[rev-vdW-DF2] α-cristobalite SiO2(101) with 4.9 single silanols per nm², band of the umbrella of CH3 bonded to Hf (one mode per cell) at the reacting site after the step O-H* + Hf(MeCp)2Me(OMe) → O-Hf(MeCp)Me(OMe)* + MeCpH, 1.6 nm² cell (remark: such values missed their lab check in r2SCAN+rVV10; the product may have lower forms): harmonic wavenumber = 1142 cm-1